Simulation summary

When BaGeO3 (hexagonal) is measured, the refractive index is 1.678 (at 589 nm, least principal value). According to r2SCAN shifted to the HSE06 gap, barium metagermanate in C2/c has a 589 nm refractive index for polarization 4° off the c-axis of 1.77, a refractive index at 589 nm for light polarized along b of 1.80 and a principal refractive index at 589 nm (axis close to the bc-plane normal) of 1.80.
At the r2SCAN shifted to the HSE06 gap level, CaWN3 in C2/m shows a refractive index at 589 nm for light polarized along b of 2.49, a 589 nm refractive index for polarization 31° off the c-axis of 2.75 and a refractive index at 589 nm in a direction 15° from the a axis of 4.05.
According to r2SCAN shifted to the HSE06 gap, potassium dimesoperiodate in P63/mmc has an ordinary refractive index at 589 nm of 1.68 and a refractive index for 589 nm light polarised parallel to the c-axis of 1.73.
According to r2SCAN+U shifted to the HSE06 gap, CaUO3 in Pmma has an index of refraction along a at a wavelength of 589 nm of 2.14, a refractive index at 589 nm for light polarized along b of 2.30 and a refractive index for 589 nm light polarised parallel to the c-axis of 2.11.
At the r2SCAN shifted to the HSE06 gap + spin-orbit coupling level, Hf2Ni2AlBi in I-42d shows an ordinary refractive index at 589 nm of 4.44 and a refractive index for 589 nm light polarised parallel to the c-axis of 4.71.
According to r2SCAN shifted to the HSE06 gap, Ba3Ca2(PO4)3F in P63/m has an ordinary refractive index at 589 nm of 1.68 and a refractive index for 589 nm light polarised parallel to the c-axis of 1.69.
At the r2SCAN shifted to the HSE06 gap level, DyBi2O4Br in P4/mmm shows an ordinary refractive index at 589 nm of 2.40 and a refractive index for 589 nm light polarised parallel to the c-axis of 2.30.
At the r2SCAN+rVV10 shifted to the HSE06 gap level, ZrSn2F8 in C2/m shows a 589 nm refractive index for polarization 32° off the c-axis of 1.68, a refractive index at 589 nm for light polarized along b of 1.72 and a refractive index at 589 nm in a direction 16° from the a axis of 1.76.
At the r2SCAN shifted to the HSE06 gap + spin-orbit coupling level, CsLiTeBr6 in P312 shows an ordinary refractive index at 589 nm of 2.28 and a refractive index for 589 nm light polarised parallel to the c-axis of 2.21.
At the r2SCAN+U+rVV10 shifted to the HSE06 gap level, Na3Tl3FeBr8 in C2/m shows a refractive index at 589 nm in a direction 19° from the a axis of 1.94, a refractive index n at 19° from [010] (λ = 589 nm) of 1.94 and a n(589 nm) nearly ⊥ ab of 2.05.
According to r2SCAN+rVV10 shifted to the HSE06 gap, UICl2 in Cmcm has an index of refraction along a at a wavelength of 589 nm of 2.37, a refractive index at 589 nm for light polarized along b of 2.37 and a refractive index for 589 nm light polarised parallel to the c-axis of 2.18.
According to r2SCAN shifted to the HSE06 gap, GeB4O7 in Pmn21 has an index of refraction along a at a wavelength of 589 nm of 1.89, a refractive index at 589 nm for light polarized along b of 1.88 and a refractive index for 589 nm light polarised parallel to the c-axis of 1.85.
At the r2SCAN+U shifted to the HSE06 gap level, cobalt metaborate in C2/c shows a refractive index n for 589 nm light polarised normal to (001) of 1.80, a refractive index at 589 nm for light polarized along b of 1.83 and an index of refraction along a at a wavelength of 589 nm of 1.83.
According to r2SCAN shifted to the HSE06 gap, LiBaNpO5 in C2/c has a 589 nm refractive index for polarization 23° off the c-axis of 2.02, a refractive index at 589 nm for light polarized along b of 2.06 and a refractive index at 589 nm in a direction 46° from the a axis of 2.09.
At the r2SCAN+rVV10 shifted to the HSE06 gap level, C5H8N10 in P21 shows a refractive index at 589 nm in a direction 24° from the a axis of 1.48, a refractive index at 589 nm for light polarized along b of 1.85 and a 589 nm refractive index for polarization 37° off the c-axis of 1.90.
At the r2SCAN+rVV10 shifted to the HSE06 gap level, SrGdAuSe3 in Cmcm shows an index of refraction along a at a wavelength of 589 nm of 3.14, a refractive index at 589 nm for light polarized along b of 3.04 and a refractive index for 589 nm light polarised parallel to the c-axis of 3.13.